DFT results

Compound  Space group  Case  Functional  Remark  Result
HfAsI  P3m1  V_I^{×}, biaxial ε∥ = -1%, (0001) plane in the ordered lattice's basis, cell size 27 atoms  PBE+D3(BJ)  -  average outward movement of the atoms coordinating the defect site 0.058 angstrom; greatest distance moved by any host atom 0.059 angstrom
Sn2GeSe6  P-3m1  Nb_Sn, 1 of 8 replaced  PET-OMat-S (machine-learned potential)  doubtful: it includes the strain energy of another functional's geometry  substitution energy -1.1 eV